Calculated properties

Q: What does r²SCAN give for Cs6Fe2O5 (C2/m)?
A: The density is 4.91 g/cm³, the energy above competing phases is -9 meV/atom and the cohesive energy is 3.53 eV/atom.

Q: What does HSE06 give for Li₂SiAs₂ (C2/c, No. 15)?
A: The theoretical band gap is 1.10 eV.

When Pb(OH)2 (phase not stated) is measured, the density is 5.69 g/cm³.
Task: estimate the r2SCAN+rVV10 result for Pb(OH)2 (Fdd2).
Answer: density 6.39 g/cm³, energy above competing phases 37 meV/atom and cohesive energy 3.81 eV/atom

Task: estimate the r2SCAN+rVV10 result for Cs₃Ag₃Sb₂ (R-3m, No. 166).
Answer: density 5.54 g/cm³, energy above competing phases -12 meV/atom and cohesive energy 2.60 eV/atom

Task: estimate the r²SCAN result for CsScP2O7 (P312).
Answer: density 3.60 g/cm³, energy above competing phases 96 meV/atom and cohesive energy 5.64 eV/atom

Task: estimate the r²SCAN result for CaMnInO₄ (C2, No. 5).
Answer: formation energy -2.35 eV/atom

Q: What does r²SCAN give for sodium tetrafluoroscandate (I4₁/a, No. 88)?
A: The formation energy is -3.84 eV/atom.

Task: estimate the r2SCAN+U result for NiTeO₃·H₂O (Cc, No. 9).
Answer: volume 11.9 Å³/atom

Q: What does GGA-PBE give for Rb2PdBr4 (P4/mmm)?
A: The formation energy is -1.21 eV/atom.

Q: What does r²SCAN give for La₂Ni₃ (Cmce, No. 64)?
A: The formation energy is -0.27 eV/atom.

Q: What does HSE06 give for CrMo2S4 (C2/m)?
A: The theoretical band gap is 0.00 eV.

Q: What does r²SCAN give for LiMnVS₃ (R3c, No. 161)?
A: The density is 3.65 g/cm³, the energy above competing phases is 57 meV/atom, the cohesive energy is 4.29 eV/atom and the states at Fermi level is 0.13 per eV per atom.